Simulation summary

Re-Ga compound Re₅Ga (Cmmm, No. 65) by rev-vdW-DF2 -> density of states within about 0.2 eV of the Fermi level 0.991 states/eV per atom
ordered W₀.₅Mo₀.₅Pt₂ (P4/mmm, No. 123), uniaxial strain ∥ [001]: +2.4%, transverse dimensions constant by r²SCAN (remark: without LO-TO splitting) -> highest zone-center phonon frequency 220 cm⁻¹
ordered Ga₀.₄Al₀.₆Sb (R3m, No. 160) by SG4 -> formation energy -0.04 eV per atom
Ba₂Ti₃MnAs₄O₂ (Fmmm, No. 69) by GGA-PBEsol -> energy of mixing from BaTi2As2O and BaMn2As2O in the P4/mmm structure -12.29 meV/atom, Poisson's ratio (Hill average) 0.272, longitudinal speed of sound in a polycrystal 4.759 km/s, transverse speed of sound in a polycrystal 2.663 km/s, elastic Debye temperature 331.2 K